Task: estimate the HSE06 ΔSCF result for a Ga atom (bonded to 3 N at 1.87 to 1.89 Å; 0.0 Å from the defect's centre; 1.0 Å into the GaN from the interface) at a Ga dangling bond (backed by three N) (charge +1; 1.0 Å into the GaN from the interface) in a stack of SiO$_2$-covered GaN(1$\bar{1}$00) (remark: atoms' shifts narrowly missed their lab check; one small model of the interface).
Answer: E$_B$(Ga 2p) − ⟨E$_B$⟩(Ga 2p inside defect-free GaN) 1.79 eV

Q: What does r2SCAN meta-GGA give for a Zn atom (bonded to 4 O; 3.42 Å from the defect) at an O vacancy holding one H (charge -1; as H on metal; the missing O was bonded to 2 In and 2 Zn; nearest metals Zn at 1.9 Å, In at 1.9 Å, Zn at 2.1 Å, In at 2.4 Å and Zn at 2.7 Å) in In-Zn-O in the amorphous phase (In:Zn at. ratio 1:3) (remark: such values missed their lab check; a learned potential made the glass; it may ionize in a larger cell; metals trap two of the electrons, and in HSE06 such forms are almost never as stable as charge +1)?
A: The ⁶⁷Zn quadrupolar coupling constant C_Q is 16.7 MHz and the asymmetry parameter η of the electric field gradient tensor is 0.60.

Q: What does RPBE//rev-vdW-DF2 give for Si$_2$H$_6$_ads + Br_ads → SiH$_3$SiH$_2$_ads + HBr_ads on mixed Mo/Si-terminated tetragonal MoSi$_2$(110) (remark: an adsorbate has partly split)?
A: The E$_{TS}$ − E$_{IS}$, with the reactants adsorbed separately as the initial state is 1.16 eV.

Task: estimate the HSE06 hybrid DFT result for Hf on Si's site next to interstitial Cu in alpha-quartz SiO2 in P3221 (charge 0, spin 1/2, about C1 symmetry, nucleus: Cu with 2 O at 2.14 to 2.17 Å and 1 Hf at 2.61 Å, part of the defect and with the most spin) (remark: not checked against measurements; this charge is never the stable one).
Answer: ⁶³Cu quadrupole coupling constant C$_Q$ 18.4 MHz and η$_Q$ 0.79

Q: What does rev-vdW-DF2 give for HCOOH* dissociation into COOH* + H* on the Ir(111) surface at an acac coverage of 1.9 nm⁻² (1.61 nm² cell, acac: acetylacetonate) (remark: this method missed its lab check on clean surfaces' barriers)?
A: The activation energy (E$_a$) relative to the adsorbed reactant state is 0.46 eV and the reverse barrier height, E$_b$,rev, from products at infinite separation on the surface is 1.35 eV.

Task: estimate the PBEsol on r2SCAN+rVV10 geometries result for a Pca2_1 ZrO$_2$ (001) slab in vacuum (6 cation layers) (polar axis c, 1×2 cell, with 2 × (OH⁻ added on the positive face and H⁺ added on the negative face), doped with 2 Sm for Zr and 1 O vacancy per 53 Å² cell, dopants in the middle layers) (remark: not checked against measurements; the doped film is only metastable; includes a rearrangement of a face; sensitive to the arrangement of H; its sign can depend on which middle layer the dopants took).
Answer: change in E$_{vac}$(positive polar face) − E$_{vac}$(negative polar face) due to doping -1.33 eV

Q: What does r2SCAN on r2SCAN+rVV10 geometries give for a Pca2_1 ZrO$_2$ (001) slab in vacuum (6 cation layers) (polar axis c, 1×2 cell, with 2 × (OH⁻ added on the positive face and H⁺ added on the negative face), doped with 1 La for Zr and 1 F for O per 53 Å² cell, dopants in the outermost cation layer at the polarization's negative face) (remark: the same calculation in r2SCAN+rVV10 missed its lab check; includes a rearrangement of a face with the dopants in the middle)?
A: The segregation energy E$_{seg}$ relative to the centre of the film (negative if favourable) is -1.594 eV per La.

Q: What does binary-encounter-Bethe (BEB) theory on Hartree-Fock orbitals with an ωB97M-V threshold give for gaseous SbMe2(NEt2) (name: (diethylamido)dimethylantimony) (remark: not checked against measurements)?
A: The peak position of the electron-impact ionization cross section is 70 eV.

Task: estimate the r2SCAN+rVV10 result for a lone Mg adatom at a step of Pt(100) whose edge runs along a close-packed row (remark: this method missed its lab check on metal adatoms; the program warned about an electronic state).
Answer: ΔE$_{ads}$ at the bottom of the step, from the free atom (negative for exothermic adsorption) -4.401 eV

Task: estimate the HSE06 on r2SCAN+rVV10 geometries result for polar orthorhombic (Pca21) Hf0.5Zr0.5O2 with Mg on 6.25% of the cation sites and compensating vacancies on 3.12% of the O sites ((001) film at +2% biaxial strain, one quasi-random Hf15Zr15Mg2O62 cell, uniform polarization reversal with the polar and spacer layers swapping roles).
Answer: calculated bandgap (at the transition state) 5.18 eV

Task: estimate the PBEsol on r2SCAN geometries result for Rh impurity in tetragonal Ru$_2$Al$_3$ in I4/mmm, no. 139 (rich limits set by the pure elements or spontaneous vacancies, ignoring other compounds) (remark: the same calculation in r2SCAN missed its lab check; this route is in doubt).
Answer: equilibrium activation energy for diffusion by the Ru vacancy mechanism, relative to its most stable site (Ru-rich limit) 5.57 eV, activation energy for Al-vacancy-mediated diffusion at equilibrium under Ru-rich conditions, referenced to the most stable site 4.17 eV, activation energy for Ru-vacancy-mediated diffusion at equilibrium under Al-rich conditions, referenced to the most stable site 3.89 eV and equilibrium activation energy for diffusion by the Al vacancy mechanism, relative to its most stable site (Al-rich limit) 8.09 eV

Task: estimate the HSE06 hybrid DFT result for an O atom (bonded to 4 Hf at 2.11 to 2.59 Å; 4.5 Å from the defect's centre; 3.4 Å into the amorphous HfO2 from the other interface) at an O vacancy (charge +1; spin moment 1 μB; 4.1 Å into the amorphous HfO2 from the interface) in a stack of amorphous HfO$_2$ film on amorphous Al$_2$O$_3$ (remark: one small model of the interface; includes a wider rearrangement of the stack).
Answer: ground-state intrinsic atomic orbital charge q$_{IAO}$ of O -0.80 e

Q: What does ωB97M-V/SMD//B3LYP-D4 give for the first intermediate in the aqueous cleavage of the Si-O bond of SiF3-OHf(OH)3 (a cluster model of a silicate of Hf) by water (3 further explicit waters, in pure water, associative path; at this point: adduct)?
A: The Si-O WBO (bond to leaving group) is 0.75, the q$_{IAO}$(central Si) is 1.98 e and the IAO-derived partial atomic charge on the O being displaced is -0.94 e.

Q: What does rev-vdW-DF2 give for the loss of one H atom from adsorbed N$_2$H$_4$ to the Mo(110) surface, leaving NH$_2$NH* and H*, at a N(CH$_3$)$_2$ precoverage of 2.7 per nm² (1.12 nm² cell) (remark: this method missed its lab check on clean surfaces' barriers; any barrier to entering the layer is left out)?
A: The transition-state energy relative to the gas-phase reactant is -0.94 eV.

Q: What does ωB97M(2) with measured sublimation enthalpies and rev-vdW-DF2's formation energy of the solid give for the reaction TiBr4(g) + 3 SiH3N(CH3)2(g) → TiSi(s) + 3 HN(CH3)2(g) + 2 SiBr2(g) + 3 H2(g) (remark: the same calculation in ωB97M-V missed its lab check)?
A: The 298 K reaction enthalpy is 3.58 eV.

Task: estimate the transition-state theory on RPBE with PBEsol's prefactor result for a single Sb adatom at a type-A step edge (square microfacet) of Pd(111) (remark: the same calculation in r2SCAN+rVV10 missed its lab check on barriers; the slab's magnetism may be an artefact).
Answer: k$_{hop}$,down per path (T = 25 °C) 0.11 s⁻¹, k$_{hop}$,down per path (T = 100 °C) 53 s⁻¹, k$_{hop}$,down per path (T = 250 °C) 59000 s⁻¹ and k$_{hop}$,down per path (T = 400 °C) 2.9e+06 s⁻¹

Task: estimate the rev-vdW-DF2 result for Al(acac)Cl$_2$ adsorbed on NiAl(100) with Al termination (acac: acetylacetonate) (remark: this method missed its lab check; an adsorbate has partly split).
Answer: E$_{ad}$ (negative = bound) -3.55 eV and energy of formation from Al(s), CH$_4$(g), H$_2$O(g), HCl(g) and H$_2$(g) -2.46 eV

Q: What does transition-state theory with Eckart tunneling on PBE0-D3(BJ)//ωB97X-D3(BJ) give for the gas-phase abstraction Nb(CH3O)5 + CH3 → Nb(CH3O)4(HCHO) + CH4 (remark: not checked against measurements)?
A: The log₁₀[k$_∞$(100 °C)/(cm³ molec⁻¹ s⁻¹)] is -16.7, the log₁₀[k$_∞$(200 °C)/(cm³ molec⁻¹ s⁻¹)] is -16.2, the log₁₀[k$_∞$(300 °C)/(cm³ molec⁻¹ s⁻¹)] is -15.7 and the log₁₀[k$_∞$(400 °C)/(cm³ molec⁻¹ s⁻¹)] is -15.4.

Q: What does LAK on r2SCAN geometries give for an In atom (bonded to 6 O; to 7 O without the defect; 2.37 Å from the defect) at an O vacancy with one H 3.4 Å away (charge -1; as H on metal; the missing O was bonded to 3 In and 1 Zn; the metals nearest to the vacant site are Ga at 1.6 Å, In at 1.7 Å, In at 2.4 Å, Zn at 3.0 Å and In at 3.6 Å) in amorphous 2:1:1 indium-gallium-zinc oxide (remark: such values missed their lab check, which had only other elements; a learned potential made the glass; metals trap two of the electrons, and in HSE06 such forms are almost never as stable as charge +1)?
A: The C_Q (e²qQ/h) of ¹¹⁵In is 175 MHz.

Task: estimate the PBEsol ΔSCF on HSE06 geometries result for a Hf atom (bonded to 7 O at 2.07 to 2.30 Å; 4.0 Å into the amorphous HfO2 from the SiO2/HfO2 interface nearest the channel's upper face) in a stack of Si(001)/SiO$_2$/HfO$_2$ stack (remark: atoms' shifts narrowly missed their lab check; one small model of the interface; a final state kept from drawing electrons into an empty level; the frozen core made Hf's shifts 21% too large in test molecules).
Answer: Hf 4f core-electron binding energy shift (ΔCEBE), with the a-HfO$_2$ interior average set to zero 0.06 eV, Hf 4f BE shift due to initial-state effects, relative to the average BE inside the a-HfO$_2$ layer 0.07 eV and final-state screening component of the Hf 4f XPS shift from the mean line in the bulk-like region of the amorphous HfO$_2$ -0.01 eV

Task: estimate the harmonic transition-state theory on RPBE//rev-vdW-DF2 result for the reaction Zn(C2H5)2* + WOF4* → Zn(C2H5)2F* + WOF3* on W(110) (remark: only an estimate, as no saddle converged; further bonds break past the saddle).
Answer: log10 of the forward rate constant in site⁻¹ s⁻¹ at 200 °C and unit coverages -13.1, log10 of the forward rate constant in site⁻¹ s⁻¹ at 300 °C and unit coverages -8.5 and log10 of the forward rate constant in site⁻¹ s⁻¹ at 400 °C and unit coverages -5.3

Task: estimate the DFT (PBEsol) result for the 8-formula-unit BaTiO$_3$ perovskite supercell with 2 Ca substituted for Ba and 2 Hf for Ti (one quasi-random cell, stress-free, space group Cm, pseudocubic axes a ≤ b ≤ c, single domain at 0 K and fixed strain) (remark: the same calculation in r2SCAN+rVV10 missed its lab check; functionals disagree over twofold along one direction; the cell is polar, so this may be a frozen ferroelectric's response; its symmetry isn't settled).
Answer: mean zero-frequency dielectric permittivity ε(0) 52.6, static ε$_r$ (E ∥ a) 65.7, b-axis static k value 65.7 and static permittivity parallel to the c axis 26.2

Q: What does optB86b-vdW on r2SCAN geometries give for Sb incorporated on the Rh sublattice (Sb$_{Rh}$) in orthorhombic rhodium silicide (RhSi) in Pnma, no. 62 (remark: not checked against measurements)?
A: The dissolution energy of Sb with elemental bulk Sb and Rh as reference states is 3.90 eV.

Task: estimate the DD-r2SCAN result for Ti incorporated on the Hf sublattice adjacent to Sr incorporated on the Hf sublattice (Ti$_{Hf}$–Sr$_{Hf}$) in ordered Hf$_{0.5}$Zr$_{0.5}$O$_2$ in Pc, no. 7 (an ordered alloy, in its lowest form at each charge) (remark: not checked against measurements).
Answer: minimum eigenvalue of the elastic dipole tensor P(q = -2), electron chemical potential at the VBM (positive for a defect that expands the host) 11.4 eV, middle eigenvalue of the elastic dipole tensor, charge state -2, E$_F$ at the valence band maximum (positive for lattice expansion) 14.9 eV and largest principal value of the elastic dipole tensor in charge state -2 with the Fermi level at the VBM (positive for lattice expansion) 24.4 eV